DFT-HSE06 gives Ba2Cd(BO3)2 in C2/m a calculated band gap E_g of 5.04 eV.

r2SCAN+rVV10 predicts that Cs2Bi4Se7 in P2_1/m has a ΔH_f of -0.76 eV atom⁻¹.

the study of doping limits (r2SCAN, against HSE06's band edges) predicts that Pb2MgO5 in Cmcm has an n-type Fermi-level limit below E_C of -1.29 eV and a p-type pinning level E_pin − E_VBM of 1.57 eV.

r2SCAN+rVV10 gives BaCu2Al3 in P6/mmm a mass density of 5.04 g cm⁻³, a formation energy ΔE_cp relative to the most competing phases of 97 meV/atom, a cohesive energy of 3.86 eV atom⁻¹ and a D(E_F) of 0.33 per eV per atom.